Simulation summary

| Crystal | Space group | Case | Method | Remark | Result |
|---|---|---|---|---|---|
| ordered In0.25Al0.75As | P-43m | substitutional tin on the aluminum site, an ordered alloy | HSE | a lower state may be missing; a charge may not be stable; this method missed its lab check on levels | ZPL position for hole capture by a center of charge 0 1.94 eV; lattice reorganization energy λ (h⁺ capture, initial q = 0) 0.23 eV; average phonon energy for hole capture in charge state 0 28 meV; lower-bound estimate of the Huang–Rhys parameter S for hole trapping in charge state 0 8.1; classical hole capture barrier (q = 0) 3.20 eV; luminescence peak if a centre of charge 0 captures a hole radiatively 1.71 eV |
| ordered Ga0.5Al0.5Sb | P-4m2 | substitutional tantalum on the gallium site, an ordered alloy | DD-RSH-CAM | - | no-phonon line energy for electron trapping by the defect in charge state +1 0.98 eV; lattice reorganization energy λ (e⁻ capture, initial q = +1) 0.08 eV; photoluminescence peak energy for radiative recombination of a conduction-band electron with the defect in charge state +1 0.90 eV; FWHM at room temperature of the luminescence from electron capture by a centre of charge +1 0.15 eV |
| dysprosium oxide | Ia-3 | substitutional bromine on the oxygen site | DD-RSH-CAM | a lower state may be missing; this method missed its lab check on levels | ZPL position for hole capture by a center of charge 0 5.67 eV; lattice reorganization energy λ (h⁺ capture, initial q = 0) 1.12 eV; average phonon energy for hole capture in charge state 0 50 meV; lower-bound estimate of the Huang–Rhys parameter S for hole trapping in charge state 0 22.6; classical hole capture barrier (q = 0) 4.59 eV; luminescence peak if a centre of charge 0 captures a hole radiatively 4.54 eV |
| Al7BN8 | Cm | substitutional vanadium on the boron site, an ordered alloy | DD-RSH-CAM | this method missed its lab check on levels | no-phonon line energy for electron trapping by the defect in charge state +1 3.98 eV; lattice reorganization energy λ (e⁻ capture, initial q = +1) 0.97 eV; mean phonon energy Eph for capture of an electron by the +1 charge state 96 meV; Huang–Rhys factor S (lower bound, electron capture, q = +1) 10.2; classical electron capture barrier for charge state +1 2.32 eV; photoluminescence peak energy for radiative recombination of a conduction-band electron with the defect in charge state +1 3.01 eV |
| rhombohedral lanthanum aluminate | R-3c | substitutional indium on the aluminum site | HSE | - | no-phonon line energy for electron trapping by the defect in charge state +1 5.27 eV; lattice reorganization energy λ (e⁻ capture, initial q = +1) 1.08 eV; mean phonon energy Eph for capture of an electron by the +1 charge state 61 meV; Huang–Rhys factor S (lower bound, electron capture, q = +1) 17.7; classical electron capture barrier for charge state +1 4.04 eV; photoluminescence peak energy for radiative recombination of a conduction-band electron with the defect in charge state +1 4.19 eV |
| ferroelectric orthorhombic hafnium oxide | - | iron at an interstitial site | DD-RSH-CAM | a lower state may be missing; this method missed its lab check on levels | no-phonon line energy for electron trapping by the defect in charge state +3 4.00 eV; lattice reorganization energy λ (e⁻ capture, initial q = +3) 1.23 eV; mean phonon energy Eph for capture of an electron by the +3 charge state 70 meV; Huang–Rhys factor S (lower bound, electron capture, q = +3) 17.5; classical electron capture barrier for charge state +3 1.56 eV; photoluminescence peak energy for radiative recombination of a conduction-band electron with the defect in charge state +3 2.77 eV |
| Al2SbAs | P-4m2 | interstitial Cl, an ordered alloy | r2SCAN+rVV10 with HSE06 band edges | a lower state may be missing | no-phonon line energy for electron trapping by the defect in charge state 0 1.06 eV; lattice reorganization energy λ (e⁻ capture, initial q = 0) 1.46 eV |
| α-germanium selenide | Pnma | substitutional phosphorus on the germanium site | r2SCAN+rVV10 with HSE06 band edges | this method missed its lab check on levels | ZPL position for hole capture by a center of charge -1 0.71 eV |